compound; symmetry; system; theory; remark; result
Cu; Fm-3m; (001) surface, 10.7 Å film; DFT-PBE; -; density of states within about 0.2 eV of the Fermi energy 0.293 states/eV per atom
CHfOZr; R3m; (11-20)-oriented surface, 8.1 Å film; DFT-r2SCAN; -; density of states within about 0.2 eV of the Fermi energy 0.484 states/eV per atom
FeB-type titanium monosilicide; -; -; PW91; -; density of states within about 0.2 eV of the Fermi energy 0.297 states/eV per atom
O4TiW; I-4m2; (100)-oriented surface, 3.9 Å film; AM05; -; density of states within about 0.2 eV of the Fermi energy 0.423 states/eV per atom
L12 TiZn3; Pm-3m; (111) surface, 6.7 Å film; optB86b-vdW; -; density of states within about 0.2 eV of the Fermi energy 0.913 states/eV per atom
AuInPdSn; P3m1; -; DFT-r2SCAN; -; "density of states within about 0.2 eV of the Fermi energy 0.481 states/eV per atom; average band velocity magnitude at E_F 8.303 10⁵ m/s"
hcp elemental thallium; -; -; WC; -; "density of states within about 0.2 eV of the Fermi energy 0.381 states/eV per atom; average band velocity magnitude at E_F 12.74 10⁵ m/s"
Al2CuRh; P4/mmm; (110)-oriented surface, 8.4 Å film; DFT-PBE; -; density of states within about 0.2 eV of the Fermi energy 0.428 states/eV per atom
ZnAg3; P63/mmc; (0001) surface, 11.6 Å film; DFT (LDA); doubtful; density of states within about 0.2 eV of the Fermi energy 0.364 states/eV per atom
ordered Ta0.5Nb0.5C; -; (10-10) surface slab, about 8 Å thick; DFT-r2SCAN; -; density of states within about 0.2 eV of the Fermi energy 0.329 states/eV per atom
Cu2Ni; Immm; (010)-oriented surface, 7.0 Å film; DFT-PBEsol; -; density of states within about 0.2 eV of the Fermi energy 0.868 states/eV per atom
Al4Cu; I4/m; (001)-oriented surface, 7.9 Å film; DFT-PBEsol; -; density of states within about 0.2 eV of the Fermi energy 0.306 states/eV per atom